Calculations on NiAs-type CrTe with LDA (VWN) yield a density of states within about 0.2 eV of the Fermi level of 0.581 states/eV per atom, a mean Fermi velocity of 3.612 10⁵ m/s, a spin polarisation near the Fermi level of 42.99 % and a largest spin moment on one atom of 3.554 μB. In the lab, it shows an ordered moment of 2.45 μB (NiAs type, for Cr).

Calculations on Ca2HgNP (P4/mmm) with PET-OMAD-S (machine-learned potential) yield a shear modulus (Hill average) of 43.92 GPa, a Young's modulus (Hill average) of 109.7 GPa, an elastic constant C11 of 138.1 GPa, an elastic constant C12 of 23.67 GPa, an elastic constant C13 of 45.56 GPa and an elastic constant C33 of 154.7 GPa.

With evGW0@r2SCAN, we obtain for Zn₅Se₃STe (Cm, no. 8) a computed smallest direct gap of 2.447 eV.

With DFT-r2SCAN, we obtain for In₃Al₂P₂Sb₃ (R3m, no. 160) (+1.5% (0001) biaxial strain) a lowest optical phonon at the zone centre (negative if imaginary) of 31.77 cm⁻¹.